With r2SCAN+rVV10, we obtain for a surface Co atom (bonded to H and 9 Co; level with the adsorbate-free surface's top heavy atom; one of 6 alike) beside reacted GeH4 (split into GeH (on Co) and 3 × H (on Co)) on uncovered (0001) face of cobalt (coverage 1.19 per nm²) (remark: other products may be lower) a length of the Co–H bond of 1.76 angstrom, a minimum Co–Co bond length of 2.40 angstrom and a longest Co–Co bond of 2.48 angstrom.